First-principles data

According to DFT-LDA, tetragonal MoTa3 in P4/mmm, no. 123 (-2.25% biaxial strain in the (001) plane) has a strain normal to the (001) plane of 2.395 %.